Calculations on SiAl$_2$C (R$\bar{3}$m, #166) with HISS yield a computed bandgap of 0.00 eV.